lithium platinum oxide (Li2PtO2) (Immm, #71)
functional: GGA-PBEsol
density: 7.71 g/cm³

beryllium zinc arsenide (Be2ZnAs2) (P-3m1, #164)
functional: r²SCAN
density: 5.09 g/cm³
energy above competing phases: 78 meV/atom
cohesive energy: 3.07 eV/atom
states at Fermi level: 0.11 per eV per atom

KBCN (Cc, #9)
functional: r²SCAN
density: 1.73 g/cm³
energy above competing phases: 579 meV/atom
cohesive energy: 4.99 eV/atom

cadmium aluminum tin phosphide (CdAl2SnP4) (I-42m, #121)
functional: r²SCAN
density: 3.72 g/cm³
cohesive energy: 3.58 eV/atom

rhenium osmium aluminum boride (Re2Os4AlB5) (P-6m2, #187)
functional: r²SCAN
density: 15.16 g/cm³
energy above competing phases: 128 meV/atom
cohesive energy: 7.07 eV/atom
states at Fermi level: 0.39 per eV per atom

Pt-Zn compound Pt5Zn3 (Cmmm, #65)
functional: r²SCAN
density: 16.75 g/cm³
energy above competing phases: 1 meV/atom
cohesive energy: 4.60 eV/atom
states at Fermi level: 0.52 per eV per atom

cerium rhodium platinum silicide (CeRhPt4Si) (P4/mmm, #123)
functional: GGA-PBEsol
density: 15.39 g/cm³
states at Fermi level: 0.29 per eV per atom

lithium titanium ruthenium germanide (LiTiRuGe) (F-43m, #216)
functional: r²SCAN
density: 6.93 g/cm³
energy above competing phases: 125 meV/atom
cohesive energy: 4.63 eV/atom
states at Fermi level: 0.71 per eV per atom

sodium silver oxide (Na3AgO2) (Ibam, #72)
functional: r²SCAN
density: 4.00 g/cm³
energy above competing phases: -32 meV/atom
cohesive energy: 3.13 eV/atom

MgZrPt2 (Fm-3m)
functional: r²SCAN
density: 12.13 g/cm³
energy above competing phases: 25 meV/atom
cohesive energy: 5.72 eV/atom
states at Fermi level: 0.50 per eV per atom

S2O5 (P-1, #2)
functional: r2SCAN+rVV10
density: 2.49 g/cm³
energy above competing phases: 48 meV/atom
cohesive energy: 3.99 eV/atom

calcium cobalt silicide (Ca3Co4Si4) (I-43m, #217)
functional: r²SCAN
density: 4.37 g/cm³
energy above competing phases: 8 meV/atom
cohesive energy: 4.49 eV/atom
states at Fermi level: 0.64 per eV per atom

Ni2P3S (P21)
functional: r²SCAN
density: 4.89 g/cm³
energy above competing phases: 36 meV/atom
cohesive energy: 4.15 eV/atom
states at Fermi level: 0.43 per eV per atom

titanium technetium hydride (Ti2TcH2) (I4/mmm, #139)
functional: GGA-PBEsol
density: 6.50 g/cm³
states at Fermi level: 0.32 per eV per atom

Sr-Tl compound SrTl (Pm-3m, #221)
functional: r2SCAN+rVV10
density: 7.40 g/cm³
cohesive energy: 2.68 eV/atom

lanthanum gallium antimonide (LaGaSb2) (C2221, #20)
functional: r²SCAN
density: 6.71 g/cm³
energy above competing phases: 65 meV/atom
cohesive energy: 3.78 eV/atom
states at Fermi level: 0.23 per eV per atom

calcium nickel nitride (CaNiN) (P4/mmm, #123)
functional: GGA-PBEsol
density: 4.30 g/cm³
states at Fermi level: 0.47 per eV per atom

lutetium chloride (LuCl3) (P63/mmc, #194)
functional: rev-vdW-DF2
density: 3.74 g/cm³
energy above competing phases: 108 meV/atom
measured: LuCl3 (monoclinic, C2/m): density 3.98 g/cm³ (298 K, X-ray density)

cobalt beryllium arsenide (CoBe2As) (P4/nmm, #129)
functional: r²SCAN
density: 4.68 g/cm³
energy above competing phases: 253 meV/atom
cohesive energy: 3.79 eV/atom
states at Fermi level: 0.42 per eV per atom

K2CuSb (Cmcm)
functional: r2SCAN+rVV10
density: 3.45 g/cm³
energy above competing phases: 30 meV/atom
cohesive energy: 2.58 eV/atom

scandium niobium oxide (ScNbO4) (I41/amd, #141)
functional: r²SCAN
density: 4.30 g/cm³
energy above competing phases: 179 meV/atom
cohesive energy: 6.82 eV/atom

platinum zinc germanide (PtZnGe) (F-43m, #216)
functional: r²SCAN
density: 10.68 g/cm³
energy above competing phases: 31 meV/atom
cohesive energy: 4.07 eV/atom
states at Fermi level: 0.39 per eV per atom

CsH2PO4 (P21, #4)
functional: r2SCAN+rVV10
density: 3.39 g/cm³
energy above competing phases: -15 meV/atom
cohesive energy: 4.55 eV/atom
measured: CsH2PO4 (monoclinic, P21/m): density 3.2 g/cm³

potassium beryllium fluoride (KBeF3) (Cmc21, #36)
functional: r2SCAN+rVV10
density: 2.50 g/cm³
energy above competing phases: 6 meV/atom
cohesive energy: 4.90 eV/atom